Simulation summary

Hf3Ti5In2 (C2) by optB88-vdW (remark: doubtful: it includes the strain energy of another functional's geometry) => formation energy referenced to the Immm phases of Ti4In and Hf4In 20.04 meV atom⁻¹
Ru2CuAg (Pmmm), on the lattice of Ru2IrAg by DFT (LDA) => density of states within about 0.2 eV of the Fermi energy 1.413 states/eV per atom, ⟨vF⟩ 2.747 10⁵ m/s
BaAgCuSi (R3m) by DFT-r2SCAN => computed band gap 0.00 eV
Au2AgZn (P4/mmm) by DFT-PBEsol => bulk modulus 143 GPa
Mg2Zn4S5Te (P3) by r²SCAN+SOC => directional harmonic mean hole mass ⟨1/mh*⟩⁻¹ 0.503 m₀
InGa3P3As (R3m), (0001)-plane biaxial strain: -1.5% by DFT-HSE06 => lattice strain Δd/d0 of the (0001) planes 0.700 %
In3AsSb2 (P-3m1) by DFT-PBEsol => ΔHf -0.01 eV/atom
NaK2Rb2F5 (C2/m) by PET-MAD-S 1.6+D3(BJ) (machine-learned potential) => lowest q = 0 optical phonon frequency ν_opt (minus sign if imaginary) 74.26 cm-1